Mg2TiGeO6 (R3, rhombohedral) by PBE => computed band gap 3.3 eV